{"formula": "an O vacancy in amorphous InGaZnO4 of low density (4.75 g/cm³)", "case": "mean over samples", "xc": "r2SCAN + transition-state theory", "remark": "a learned potential made the glass; not checked against measurements", "log10 of the defect diffusion coefficient in cm²/s for charge state +2 at 100 °C": -21.5, "log10 of the defect diffusion coefficient in cm²/s for charge state +2 at 200 °C": -17.2}
{"formula": "O-site vacancy in amorphous quaternary In–Ga–Zn–O, In:Ga:Zn = 1:2:1", "case": "S8 (171-atom structural model)", "xc": "r2SCAN + transition-state theory", "remark": "a learned potential made the glass; not checked against measurements; corrected for the glass's own relaxation", "log10 of the defect diffusion coefficient in cm²/s for charge state +2 at 100 °C": -20.8, "log10 of the defect diffusion coefficient in cm²/s for charge state +2 at 200 °C": -16.7, "log10 of the defect diffusion coefficient in cm²/s for charge state +2 at 300 °C": -14.0, "log10 of the defect diffusion coefficient in cm²/s for charge state +2 at 400 °C": -12.1}